{"compound": "Ga₂ZnMg₆", "space_group": "No. 189", "method": "r²SCAN", "B_0 [GPa]": 51}